When Ag replacing Al in α-alumina (charge -1, spin 1/2, about C1 symmetry, nucleus: O with 3 Al at 1.81 to 1.95 Å and 1 Ag at 2.02 Å, 2.02 Å from the atom with the most spin) is calculated with DFT-HSE06, the principal ¹⁷O hyperfine value (smallest in size) is -29.0 MHz, the principal ¹⁷O hyperfine value (middle in size) is -29.1 MHz, the principal ¹⁷O hyperfine value (largest in size) is -108 MHz and the core-polarization part of the isotropic ¹⁷O hyperfine coupling is 21.4 MHz.
We ran DFT-HSE06 on W replacing Hf adjacent to a missing O atom in ordered Hf0.5Zr0.5O2 (Pc, no. 7) (polar orthorhombic phase, Hf and Zr in alternate (001) planes, charge -1, spin 1/2, on the O site with 1 Hf and 2 Zr at a mean 2.11 Å, about C1 symmetry, nucleus: O with 2 Zr at 2.10 to 2.17 Å, 1 Hf at 2.18 Å and 1 W at 2.28 Å, 2.28 Å from the atom with the most spin) (remark: this charge is never the stable one; the ground state is unsure) and found that its principal ¹⁷O hyperfine value (smallest in size) is -0.77 MHz, its principal ¹⁷O hyperfine value (middle in size) is 1.89 MHz, its principal ¹⁷O hyperfine value (largest in size) is -8.96 MHz and its core-polarization part of the isotropic ¹⁷O hyperfine coupling is 1.01 MHz.
We ran DFT-HSE06 on Sc replacing Hf in m-hafnium oxide (charge +1, spin 1, about C1 symmetry, nucleus: O with 3 Hf at 2.04 to 2.21 Å, 2.64 Å from the atom with the most spin) (remark: a lower, rearranged state exists) and found that its principal ¹⁷O hyperfine value (smallest in size) is -0.64 MHz, its principal ¹⁷O hyperfine value (middle in size) is -1.55 MHz, its principal ¹⁷O hyperfine value (largest in size) is -20.6 MHz and its core-polarization part of the isotropic ¹⁷O hyperfine coupling is 5.71 MHz.
When Ti replacing Zr adjacent to a missing O atom in baddeleyite (zirconia) (charge -1, spin 1/2, on the O site with 3 Zr at a mean 2.09 Å, about C1 symmetry, nucleus: O with 3 Zr at 2.11 to 2.22 Å and 1 Ti at 2.22 Å, 2.22 Å from the atom with the most spin) is calculated with DFT-HSE06, the principal ¹⁷O hyperfine value (smallest in size) is 1.01 MHz, the principal ¹⁷O hyperfine value (middle in size) is 2.23 MHz, the principal ¹⁷O hyperfine value (largest in size) is -5.02 MHz and the core-polarization part of the isotropic ¹⁷O hyperfine coupling is 0.45 MHz.